| Formula | Functional | Remark | Adsorption energy from the free atom (negative if bound) [eV] |
|---|---|---|---|
| one adsorbed F atom on an Cu(100) substrate | PBEsol | not checked against measurements | -4.328 |
| single ruthenium adatom on two pseudomorphic layers of Cu on Ru(0001) | r²SCAN+rVV10 | this method missed its lab check on metal adatoms; the adatom is metastable, as it's lower once it enters or rearranges the surface; the added element's arrangement is assumed | -3.746 |
| one adsorbed Cl atom on an W(110) substrate | r²SCAN+rVV10 | not checked against measurements | -4.433 |